Calculated properties

Crystal	System	Method	Result
gaseous SiCl2(OH2)⁻	doublet, in loosely held pieces, anion of: aquadichlorosilicon	ωB97X-D3(BJ)	shortest Si–Cl distance 2.220 Å; Si–O separation 4.121 Å
gaseous SiCl3Br⁺	doublet, cation of: bromotrichlorosilane	ωB97X-D3(BJ)	shortest Si–Cl bond length (central atom to ligand) 1.965 Å; longest center-to-ligand Si–Cl distance 2.040 Å; Si–Br separation 2.285 Å; minimum bond angle θ(Br–Si–Cl) 82 °; maximum bond angle θ(Br-Si-Cl) 111 °; smallest Cl–Si–Cl bond angle 115 °
gaseous SiCl3(OCH2CF3)	-	PBE0-D3(BJ)	minimum Si-Cl distance from the central atom to a ligand 2.011 Å; longest Si–Cl coordination distance at the Si center 2.029 Å; Si-O internuclear separation (center-ligand) 1.616 Å; intrinsic atomic orbital partial charge on the central silicon 1.32 e; atoms-in-molecules (AIM) charge of the central Si atom 3.06 e
gaseous SiCl4(PMe3)⁺	doublet, in loosely held pieces, cation of: tetrachloro(trimethylphosphine)silicon	ωB97X-D3(BJ)	shortest Si–Cl distance 1.989 Å; Si–P separation 3.499 Å
gaseous SiCl3(dmp)⁺	doublet, cation of: trichloro(3-dimethylaminopropyl)silane	ωB97X-D3(BJ)	shortest Si–Cl bond length (central atom to ligand) 2.008 Å; longest center-to-ligand Si–Cl distance 2.049 Å; distance from the silicon centre to a ligand carbon atom 1.856 Å; Si–N separation 3.664 Å; minimum bond angle θ(C–Si–Cl) 109 °; maximum bond angle θ(C-Si-Cl) 111 °